ordered Sn0.5Ge0.25Si0.25 (Pmm2) was studied in SCAN, where its DOS near EF (about ±0.2 eV) equals 0.046 states/eV per atom.

VW7 (P4/mmm) was studied in DFT-PBEsol, where its DOS near EF (about ±0.2 eV) equals 0.382 states/eV per atom, its polycrystalline shear modulus in the Voigt-Reuss-Hill approximation equals 147.3 GPa, its VRH Young's modulus equals 381.4 GPa, its elastic modulus C11 equals 496.4 GPa, its elastic modulus C12 equals 235.4 GPa and its elastic modulus C13 equals 197.2 GPa.

Within DFT (LDA), Sc2Ru4BCSi2 (Amm2) is found to have a DOS near EF (about ±0.2 eV) of 0.354 states/eV per atom.

Within DFT (LDA), AuMgSe4Zn2 (I-42m) is found to have a DOS near EF (about ±0.2 eV) of 0.595 states/eV per atom.

Within MS0, Co2PbSn3 (Fmm2) is found to have a DOS near EF (about ±0.2 eV) of 0.444 states/eV per atom.

Within MS-PBEl, Al3BaMg (I-4m2) (uniaxial strain ∥ [100]: +1%) is found to have a DOS near EF (about ±0.2 eV) of 0.340 states/eV per atom, an E_strained − E_unstrained of 0.540 meV per atom and a stress along the uniaxial loading direction (positive for tension) of 0.699 GPa.

Within GAM, CNNbTa (P-3m1) (at the lattice parameters of TaMoCN) is found to have a DOS near EF (about ±0.2 eV) of 0.499 states/eV per atom.

orthorhombic PW (+2% (010) biaxial strain, out-of-plane dimension fixed) was studied in r2SCAN-L, where its DOS near EF (about ±0.2 eV) equals 0.504 states/eV per atom, its E_strained − E_unstrained equals 19.04 meV per atom and its ⟨σ∥⟩ (tension positive) equals 10.00 GPa.